Simulation summary

According to r²SCAN, CaLaAu4 [I-4m2, tetragonal] has a states at the Fermi level of 0.41 per eV per atom.
At the r2SCAN+U level, FeH2P3O10 [P21/c, monoclinic] shows an elastic constant (C46) of -6.9 GPa.
According to r2SCAN+rVV10, Na2AgPaCl8 [P2/m, monoclinic] has a band centre from the valence band top (filled shells, Cl 3p) of -3.08 eV.
At the r²SCAN level, ScPt5Zn4 [P4/mmm] shows a states at the Fermi level of 0.30 per eV per atom.
According to HSE, TaCoGe [F-43m, cubic] has a computed band gap of 1.8 eV.
According to r²SCAN, Cr4RhIr7 [P-1] has a mean Bader charge (Cr) of 0.94 e, a mean Bader charge (Rh) of -0.06 e and a mean Bader charge (Ir) of -0.53 e.
According to r²SCAN, Hf2V4Zn3C3 [C2/c] has a magnetisation of 0.066 T and a spin polarisation at Fermi level of -5 %.
According to r²SCAN, Mg3RhGa2 [Immm] has a field gradient Vzz (Rh) of 0.80 ×10²¹ V/m², a field gradient's asymmetry (Rh) of 0.20, a field gradient Vzz (Ga) of -7.09 ×10²¹ V/m², a field gradient's asymmetry (Ga) of 0.02, a quadrupole coupling size (Ga) of 29.3 MHz and a highest NQR line (Ga) of 14.7 MHz.
At the HSE level, NaSbTeO6 [P-31c, trigonal] shows a computed least direct gap of 4.64 eV, a computed band gap with spin-orbit coupling of 4.42 eV and a computed least direct gap with spin-orbit coupling of 4.64 eV.
According to r²SCAN, TaMo2Cr [F-43m] has a mean Bader charge (Ta) of 0.51 e, a mean Bader charge (Mo) of -0.28 e and a mean Bader charge (Cr) of 0.04 e.
At the r²SCAN level, V3MoFe2 [Cmmm, orthorhombic] shows a plasma frequency of 4.03 eV, a rms Fermi velocity of 3.42 ×10⁵ m/s, a resistivity times mean free path of 11.8 ×10⁻¹⁶ Ω m², a lowest plasma frequency of 3.90 eV, a highest plasma frequency of 4.17 eV and a resistivity times mean free path along best axis of 11.1 ×10⁻¹⁶ Ω m².
According to HSE, CoCl2·H2O [Pna21, orthorhombic] has a computed least direct gap of 4.37 eV.
At the r²SCAN level, Au8Al3 [R-3c, rhombohedral] shows a shear modulus of 37.4 GPa, a Young's modulus of 103 GPa, a Poisson ratio of 0.38, a density of 14.9 g/cm³, a hydrostatic bulk modulus of 144 GPa and a universal anisotropy index of 0.13.
According to r²SCAN, YCuAg [C2/m] has an elastic constant (C11) of 130 GPa, an elastic constant (C12) of 69.6 GPa, an elastic constant (C13) of 58.6 GPa, an elastic constant (C22) of 113 GPa, an elastic constant (C23) of 85.5 GPa and an elastic constant (C33) of 115 GPa.
At the r2SCAN+rVV10 shifted to the HSE06 gap level, RbAu2PS4 [I222, orthorhombic] shows a computed onset above band gap of 0.56 eV, an onset of direct absorption at 10 per μm of 3.65 eV, a direct absorption at 589 nm of 0.00 per μm and an efficiency of an ideal solar cell 0.5 μm thick by direct absorption of 7.9 %.
At the r2SCAN+U level, Ba4Nb3VO12 [Im-3m, cubic] shows an energy of formation of -3.2 eV/atom.